First-principles data

We ran r2SCAN on GaMg8Se12Zn3 (space group Cm) and found that its VB1–VB2 splitting at the VBM is 1.53 eV, its minimum splitting between the top two valence bands near the VBM is 1.41 eV and its magnitude of the exchange splitting of the valence band edge is 0.00 eV.

When Li3B13N14 (space group Pm) is calculated with r²SCAN+rVV10, the atomic volume is 8.8 Å³/atom.